{"compound": "HfO2", "space_group": "Pca21", "system": "Mg on Hf's site next to Zr on Hf's site", "method": "PBE0", "remark": "the host may rearrange around Mg_Hf–Zr_Hf(+1); the host may rearrange around Mg_Hf(+1)", "binding energy E_b for (Mg_Hf-Zr_Hf)¹⁺ from Mg_Hf¹⁺ + Zr_Hf⁰ (positive if bound) [eV]": 0.48}